First-principles data

| Crystal | Symmetry | Functional | Remark | Refractive index n | n_max − n_min | experiment |
|---|---|---|---|---|---|---|
| barite-type KClO4 | - | DFT-LDA | of the electrons alone, at long wavelengths | 1.56 | 0.00370 | refractive index 1.4737 (orthorhombic, anisotropic crystal) |
| Cu3CdTi4O12 | Im-3 | RPBE | of the electrons alone, at long wavelengths | 3.23 | 0.000 | - |
| tetragonal BaMoO4 | - | GGA-PBE | of the electrons alone, at long wavelengths | 1.87 | 0.00986 | - |
| NaClO3 | P213 | RPBE | of the electrons alone, at long wavelengths | 1.48 | 0.000 | refractive index 1.513 (at 656.3 nm, 298 K) |